When an In atom (bonded to 6 O; 2.85 Å from the defect) at interstitial H (charge +1; as a hydroxyl; nearest metals Ga at 2.3 Å, In at 2.5 Å, In at 2.8 Å, In at 3.1 Å and Zn at 3.2 Å) in amorphous InGaZnO4 (cooled at 3 K/ps) is calculated with HSE06 on r2SCAN geometries (remark: such values missed their lab check, which had only other elements; a learned potential made the glass), the quadrupole coupling C_Q of ¹¹⁵In is 194 MHz.